According to DFT (PBEsol), tetragonal NaCd2GaSe4 (space group I-4, #82) (remark: doubtful) has an εs of 10.0. According to DFT (r2SCAN), tetragonal CaTiIr2 (space group P4/mmm, #123) has a (ρλ)_c of 9.663 10⁻¹⁶ Ω m². At the DFT (r2SCAN) level, tetragonal CaPt2GaSi (space group I4mm, #107) shows a V/N of 17.9 Å3/atom. According to PET-MAD-S 1.6 (machine-learned potential), rhombohedral CaAuZn2 (space group R3m, #160) has an elastic tensor component C44 of 18.25 GPa, a Poisson's ratio νH in the Hill approximation of 0.306, a longitudinal sound speed in the polycrystalline material of 3.347 km/s, a polycrystalline transverse sound velocity of 1.769 km/s and a ΘD (elastic) of 213.7 K.